Calculated properties

crystal	space group	system	theory	remark	defect formation enthalpy ΔHf [eV]
IrPTe	P213	neutral P-on-Ir antisite, 24-atom cell, from the pure elements	DFT (r2SCAN)	-	3.56
Mo10Si5P	C2, No. 5	neutral missing Si atom (v_Si) (next to 8 Mo and 2 P), 32-atom cell, from the pure elements	PET-OMat-S (machine-learned potential)	-	1.60
Co5NiSe8	I-4m2	neutral Ni-on-Se antisite (next to 4 Co), 28-atom cell, from the pure elements	r2SCAN+rVV10	doubtful: it includes the strain energy of another functional's geometry	2.56
ScRu6P4	P-6m2, No. 187	neutral missing P atom (v_P) (9-fold site), 33-atom cell, from the pure elements	DFT (r2SCAN)	-	5.06
Y5BSe4	I4/m	neutral Y vacancy (next to 2 B and 4 Se), 40-atom cell, from the pure elements	DFT (PBEsol)	-	3.48
Hf3S5Te	P31m	neutral S-on-Te antisite, 54-atom cell, from the pure elements	DFT (PBEsol)	doubtful: it includes the strain energy of another functional's geometry	-1.18
TaNbN2	P-3m1, No. 164	neutral missing N atom (v_N), 36-atom cell, from the pure elements	PET-OMAD-S (machine-learned potential)	-	3.14
YHf2N3	Immm	neutral Hf-on-Y antisite, 30-atom cell, from the pure elements	r2SCAN+rVV10+SOC	doubtful: it includes the strain energy of another functional's geometry	0.39
dhcp Al	P6_3/mmc, No. 194	neutral vacancy (v_Al) (site 1 of 2), 36-atom cell, from the pure elements	CHGNet 0.3.0 (machine-learned potential)	-	0.17
V2Ru	I4/mmm, No. 139	neutral B interstitial (B_i), 27-atom cell, Ru-rich	DFT (PBEsol)	-	1.84
LaAgCuGe2	I-4m2, No. 119	neutral native La interstitial (La_i), 25-atom cell, from the pure elements	PET-MAD-S 1.6 (machine-learned potential)	-	3.60
Mo3ReS4Se4	Pmm2	neutral H interstitial, 24-atom cell, from the pure elements	HSE06+D3(BJ)	doubtful: it includes the strain energy of another functional's geometry	1.50
Au2AgCuIn2	P-4m2, No. 115	neutral native Cu interstitial (Cu_i), 24-atom cell, from the pure elements	r2SCAN+SOC	doubtful: it includes the strain energy of another functional's geometry	-0.13
YHfCoAs2	P63mc	neutral As-on-Hf antisite, 30-atom cell, from the pure elements	vdW-DF2	-	2.59
Cd2Hg3ZnSe6	P3m1	neutral Li interstitial, 36-atom cell, from the pure elements	r2SCAN+D3(BJ)	doubtful	-0.74
Hf2Sn2S5Se3	Pm, No. 6	neutral missing Se atom (v_Se) (site 1 of 3), 24-atom cell, from the pure elements	HSE06+D3(BJ)	doubtful: it includes the strain energy of another functional's geometry	1.91
CdAl2SnO6	R3, No. 146	neutral Al on the Sn site (Al_Sn), 40-atom cell, from the pure elements	DFT (r2SCAN)	-	-1.27
PtNi5Al6	Pmmm, No. 47	neutral missing Ni atom (v_Ni) (site 1 of 3), 24-atom cell, from the pure elements	hybrid DFT (HSE06)	doubtful: it includes the strain energy of another functional's geometry	1.15
Hf2Zr2S3Se5	P1	neutral Zr vacancy (next to 4 S and 2 Se), 24-atom cell, from the pure elements	SevenNet-l3i5+D3(BJ) (machine-learned potential)	doubtful: the cell, or its vacuum, may be too small for this result	6.77
In2NAs	P1, No. 1	neutral missing N atom (v_N) (site 3 of 3), 24-atom cell, from the pure elements	r2SCAN+D4	-	0.75
CuGe2P3	Imm2, No. 44	neutral missing Cu atom (v_Cu), 30-atom cell, from the pure elements	DFT (r2SCAN)	-	1.36
MgLaCuGa	F-43m, No. 216	neutral La on the Mg site (La_Mg), 32-atom cell, from the pure elements	DFT (r2SCAN)	doubtful	0.66
VMoC	P3m1	neutral V vacancy, 27-atom cell, from the pure elements	DFT (r2SCAN)	-	4.22
Y3AgGa12	P4/mmm, No. 123	neutral Ag on the Y site (Ag_Y) (site 1 of 2), 32-atom cell, from the pure elements	DFT (PBEsol)	-	3.31